* MgCrF<sub>6</sub> (R-3), In at the Cr position (In<sub>Cr</sub>), 1/4 substitution: r2SCAN+rVV10 net spin moment of the cell 5 μB, largest spin moment on one atom 1.497 μB
* In<sub>2</sub>GaBP<sub>4</sub> (Pm), neutral P-site vacancy (V<sub>P</sub>) (site 4 of 4), 32-atom supercell: DFT (LDA) (remark: doubtful) net spin moment of the cell 0.000 μB, largest spin moment on one atom 0.000 μB
* RbNbAsO<sub>5</sub>Cl (P4/nmm), neutral Rb-site vacancy (V<sub>Rb</sub>), 36-atom supercell: HLE17 net spin moment of the cell 0.996 μB, largest spin moment on one atom 0.181 μB
* barium titanate (BaTiO<sub>3</sub>) (Amm2), Cd at the Ti position (Cd<sub>Ti</sub>), x_Cd = 12.5%: DFT (r2SCAN) (remark: doubtful: the moment doesn't fit the electron count, so bands are partly filled on this k-mesh) net spin moment of the cell 1.554 μB, largest spin moment on one atom 0.118 μB
* Fe<sub>5</sub>Al<sub>8</sub> (I-43m), Pd at the Al position (Pd<sub>Al</sub>) (12-fold site), 1/16 substitution: hybrid DFT (HSE06) (remark: doubtful) net spin moment of the cell 20.23 μB
* europium hydride bromide (EuHBr) (P4/nmm), Na at the Eu position (Na<sub>Eu</sub>), x_Na = 12.5%: DFT-PBEsol net spin moment of the cell 48 μB, largest spin moment on one atom 6.654 μB
* tavorite LiFeSO4F (P-1), neutral S vacancy, 32-atom cell: hybrid DFT (HSE06) (remark: doubtful: a reported test of magnetic order or of stability may not show what is said of it) net spin moment of the cell 0.000 μB, largest spin moment on one atom 4.095 μB
* YSc<sub>2</sub>AlO<sub>6</sub> (R3), Sn at the Al position (Sn<sub>Al</sub>), 1/4 substitution: DFT (LDA) net spin moment of the cell 1 μB, largest spin moment on one atom 0.587 μB
* VPt<sub>4</sub>S<sub>3</sub>Se<sub>7</sub> (Cm), Bi at the Pt position (Bi<sub>Pt</sub>) (site 4 of 4), x_Bi = 12.5%: HSE06+D3(BJ) (remark: doubtful: the cells may differ in a second way, such as a distortion that only some of them made, so their differences needn't come from the stated change) net spin moment of the cell 2.955 μB, largest spin moment on one atom 1.791 μB
* GaAlO<sub>3</sub> (Cm), Hg at the Ga position (Hg<sub>Ga</sub>) (site 2 of 3), 1/9 substitution: DFT (LDA) net spin moment of the cell 1 μB, largest spin moment on one atom 0.215 μB
* orthorhombic magnesium germanium nitride, Bi at the Ge position (Bi<sub>Ge</sub>), 1/8 substitution: DFT-PBEsol net spin moment of the cell 0.926 μB, largest spin moment on one atom 0.185 μB
* Ag<sub>2</sub>HgSnS<sub>2</sub>Te<sub>2</sub> (C2), Tl at the Hg position (Tl<sub>Hg</sub>), 1/4 substitution: OFR2 (remark: doubtful) net spin moment of the cell 0.118 μB, largest spin moment on one atom 0.018 μB
* defect antifluorite Li<sub>6</sub>CoO<sub>4</sub>, Cd at the Li position (Cd<sub>Li</sub>) (site 2 of 2), 1/24 substitution: Hartree-Fock net spin moment of the cell 11 μB, largest spin moment on one atom 2.788 μB
* ilmenite NiTiO3 (R-3), Ge substituting for Ni, 1 in 8: r2SCAN+rVV10 (remark: not the ground state) net spin moment of the cell 12 μB, largest spin moment on one atom 1.592 μB
* Li2CoSnS4 (Pc), Fe substituting for Co, 1 in 4: r2SCAN+rVV10 net spin moment of the cell 13 μB, largest spin moment on one atom 3.457 μB
* MnAsSe<sub>4</sub>, Ti at the Mn position (Ti<sub>Mn</sub>) in a sheet, x_Ti = 16.7%: HISS net spin moment of the cell 12.93 μB, largest spin moment on one atom 3.552 μB
* Y<sub>3</sub>NiAlS<sub>7</sub> (P6<sub>3</sub>), As at the S position (As<sub>S</sub>) (site 3 of 3), 1/14 substitution: SCAN+rVV10 net spin moment of the cell 3 μB, largest spin moment on one atom 1.266 μB
* vacancy-ordered double perovskite cesium tellurium bromide, Se at the Br position (Se<sub>Br</sub>), 1/24 substitution: optPBE-vdW net spin moment of the cell 0.999 μB, largest spin moment on one atom 0.444 μB
* Mo<sub>2</sub>SSe<sub>3</sub> (Pmm2), Fe at the Mo position (Fe<sub>Mo</sub>) (site 3 of 4), 1/8 substitution: RS-DDH net spin moment of the cell 2 μB, largest spin moment on one atom 2.889 μB
* Ba<sub>8</sub>AgAs<sub>5</sub> (I-4), neutral antisite Ag on the As sublattice (Ag<sub>As</sub>) (site 1 of 2), 28-atom supercell: DFT (r2SCAN) (remark: doubtful: the moment doesn't fit the electron count, so bands are partly filled on this k-mesh) net spin moment of the cell 1 μB, largest spin moment on one atom 0.102 μB
* CuGa2AsSe2 (I-4m2), Bi substituting for Se, 1 in 10: DFT-PBEsol (remark: doubtful: the moment doesn't fit the electron count, so bands are partly filled on this k-mesh) net spin moment of the cell 0.529 μB, largest spin moment on one atom 0.079 μB
* molybdenum oxytetrachloride (MoOCl<sub>4</sub>) (I4), N at the O position (N<sub>O</sub>), 1/4 substitution: r2SCAN+rVV10 net spin moment of the cell 1 μB, largest spin moment on one atom 0.228 μB
* cuprous aluminum tetrachloride (CuAlCl<sub>4</sub>) (I-4), Zn at the Cu position (Zn<sub>Cu</sub>), x_Zn = 12.5%: r2SCAN+D3(BJ) (remark: doubtful: it relaxed to a cell whose proportions differ from the given one's by over 8%) net spin moment of the cell 1 μB, largest spin moment on one atom 0.425 μB
* SrV<sub>4</sub>O<sub>10</sub> (P-1), Pd at the vanadium position (Pd<sub>V</sub>) (site 2 of 4), 1/8 substitution: SCAN+rVV10 net spin moment of the cell 3 μB, largest spin moment on one atom 0.833 μB